DFT results

Compound & System & Method & Remark & Binding energy (positive if bound) relative to a free F atom (charge +1 before and after) [eV] & Binding energy (positive if bound) relative to a free F atom (Fermi level at the VBM of β-Ga2O3) [eV] & Binding energy (positive if bound) relative to a free F atom (Fermi level at mid-gap of β-Ga2O3) [eV] & Binding energy (positive if bound) relative to a free F atom (Fermi level at the CBM of β-Ga2O3) [eV] \\
\hline
V_O–F complex near the a-Al$_2$O$_3$/β-Ga$_2$O$_3$($\bar{2}$01) interface & depth 6.0 Å in β-Ga$_2$O$_3$ (from interface 1) & DFT (r2SCAN) & one site in one model; not checked against measurements & 6.54 & 3.96 & 5.47 & 5.50 \\